Calculated properties

## (0 1 0) ordered Ga0.75Al0.25P0.5As0.5 surface in Cm, 6.0 Å thick film
HSE06@PBE results
valence band maximum below the vacuum level: 5.68 eV

## hcp Zn in P63/mmc, (0001) surface, 12.0 Å film
PBE results
remark: doubtful: it includes the strain energy of another functional's geometry
surface energy γ: 0.31 J/m2
measured: surface energy 0.575 J/m² (hcp, single crystal, (0001) face, cleavage)

## Bi2O2Se (bismuth oxyselenide) in I4/mmm, (1 0 1) surface plane, 11.2 Å thick film
PBE+D3(BJ) results
theoretical E_g^dir: 1.515 eV

## ordered ZnS0.4Se0.4Te0.2 in Imm2
PBEsol results
remark: doubtful
total (electronic + ionic) dielectric constant: 10.3

## WSe2 (tungsten diselenide), nanosheet
HSE06@PBE results
theoretical bandgap: 2.11 eV

## (1 0 0) ordered Si0.5Ge0.5 surface in C2/m, 11.9 Å slab, dangling bonds saturated with H
PBE results
z_max − z_min of the non-H nuclei in the slab: 9.951 Å
minimum interatomic distance excluding H atoms: 2.368 Å

## Hf3Cu4Ge2 in P-62m, neutral Hf vacancy defect (Vac_Hf), 27-atom supercell
LAK results
near-Fermi-level density of states (DOS, window half-width ≈ 0.4 eV): 0.355 states/eV per atom

## In3AlN4 in P3m1, (11-20) surface, 8.6 Å film
PBEsol results
valence band maximum below the vacuum level: 5.38 eV

## (1 0 1) Hf4NiP surface in P4/mcc, 6.0 Å thick film
PBEsol results
average nearest-neighbour interatomic distance: 2.605 Å
separation of the film's two opposite outermost atomic planes: 4.502 Å
minimum atomic pair distance r_min: 2.541 Å

## TaSi3C4 in P3m1, neutral Ta vacancy, 32-atom cell
LDA results
remark: doubtful
near-Fermi-level density of states (DOS, window half-width ≈ 0.4 eV): 0.162 states/eV per atom

## (11-20) In3P2As surface in P3m1, 8.5 Å thick film
r2SCAN results
surface energy γ: 0.65 J/m2

## (1 0 0) AgAl3 surface in C2/m, 9.6 Å thick film
PBE results
surface energy γ: 0.63 J/m2

## ordered Sn0.2Si0.8C in R3m, As replacing C (As_C) (site 4 of 5), substitution level 1/15
PBE results
substitutional energy: 2.52 eV

## Ti6V3WSi6 in P312
optB88-vdW results
Ti3V2Si3–Ti3W2Si3 mixing energy (P63/mcm endmembers as reference): -8.028 meV per atom

## Ta2NbC3 in Immm
PBEsol results
near-Fermi-level density of states (DOS, window half-width ≈ 0.2 eV): 0.315 states/eV per atom

## ordered Ge0.5Si0.5CrTe3 in R3, nanosheet, layer count 2
LDA results
valence band maximum below the vacuum level: 5.07 eV

## ordered Sn0.25Si0.25Ge0.5O2 in Pmmm
PBE results
electron effective mass m*: 0.20 mₑ

## Ag11CuSn4 in Fmm2, neutral Ag vacancy defect (Vac_Ag) (site 4 of 5), pure-element reservoirs, 32-atom supercell
PBE results
E_form: 0.33 eV

## (11-20) Al4N3P surface in P3m1, 4.9 Å thick film
r2SCAN results
surface energy γ: 1.34 J/m2

## Y3ThN4 in Pm-3m
PET-MAD-S 1.6 (machine-learned potential) results
transverse acoustic velocity v_T in polycrystalline form: 3.762 km s⁻¹
elastic Debye temperature θ_D: 497.3 K

## ZnSnSb2 (zinc tin antimonide), film with its surfaces parallel to the (001) planes, ≈14 Å thick, Sb → As substitution at the outermost Sb sites
PBEsol results
average nearest-neighbour interatomic distance: 2.787 Å
out-of-plane distance between the outermost atoms: 12.87 Å
nearest-neighbor distance between a substituted site and the rest of the film: 2.649 Å

## ordered Mg0.75Zn0.25O in Cmmm, neutral Mg vacancy defect (Vac_Mg) (site 1 of 2), 32-atom supercell
PBE results
theoretical largest eigenvalue gap in the neighborhood of the Fermi level: 3.138 eV
theoretical E_LUMO − E_HOMO: 0.000 eV

## ordered In0.5Ga0.5S in P63mc
WC results
harmonic mean of the directional hole effective masses: 0.278 mₑ

## ordered Cd0.5Zn0.5Se0.5Te0.5 in R3m, neutral Cd vacancy defect (Vac_Cd), 28-atom supercell
PBE results
remark: doubtful: the moment doesn't fit the electron count, so bands are partly filled on this k-mesh
total spin moment per cell: 0.584 Bohr magnetons
largest atomic spin magnetic moment: 0.081 Bohr magnetons